{"formula": "O6Sr2TaTi", "sg": "P4/mmm", "xc": "SevenNet-0 (machine-learned potential)", "volume [Å³/atom]": 13.0}
{"formula": "Sn3N4", "sg": "I-43d", "xc": "GGA-PBEsol", "volume [Å³/atom]": 14.6}